We ran DFT (r2SCAN) on trigonal SrVTeO6 (P-31c, #163) and found that its nearest neighbours (Te–O) is 1.93 Å, its nearest neighbours (V–O) is 1.93 Å and its nearest neighbours (Sr–O) is 2.56 Å. We ran DFT (r2SCAN) on rhombohedral LuAu3Al7 (R-3c, #167) and found that its absorption of a small sphere in water (400 to 700 nm) is 9.4 μm²/μm³ and its absorption of a small sphere in water (700 to 1350 nm) is 3.3 μm²/μm³. We ran DFT (r2SCAN) on tetragonal LaSc2Ga3 (P4/mmm, #123) and found that its volume is 21.1 Å³ per atom. When monoclinic Cs3MoS3 (C2/m, #12) is calculated with r²SCAN+rVV10 shifted to the HSE06 gap, the refractive index at 589 nm (nearly perpendicular to the ab plane) is 1.94, the refractive index at 589 nm (along b) is 2.14 and the refractive index at 589 nm (at 6° from a) is 2.27. When tetragonal CuMnFeS4 (P4122, #91) is calculated with DFT (r2SCAN), the electrons per atom (filled shells, S 3p) is 4.8 and the band centre from the Fermi level (filled shells, S 3p) is -3.77 eV. We ran r²SCAN+rVV10 on monoclinic Ba4PtSeBr2 (P2/m, #10) and found that its field gradient Vzz (Se) is 2.62 ×10²¹ V/m² and its field gradient's asymmetry (Se) is 0.03. We ran DFT (r2SCAN) on monoclinic Ca4Mg3Ir2 (C2/m, #12) and found that its reflectance (450 nm) is 44 %, its reflectance (550 nm) is 51 %, its reflectance (633 nm) is 57 % and its reflectance (650 nm) is 58 %. When trigonal NaYSnCl6 (P-31c, #163) is calculated with r²SCAN+rVV10, the formation energy is -2.06 eV per atom.